Computed values

ωB97X-D3(BJ) gives the gas-phase silylation NbH3Cp2 + Si2H6 → NbH2(SiH3)Cp2 + SiH4 a length of the newly formed Nb–Si bond in the first product of 2.55 Å, a first-product Mayer bond order for the newly created Nb–Si bond of 0.87, a first product's Hirshfeld charge on niobium of 0.39 e, a r_Si–H (new bond in product 2) of 1.48 Å, a Si–H Mayer bond order in the second product (new bond) of 0.96 and a partial atomic charge of silicon in the second product (Hirshfeld method) of 0.29 e.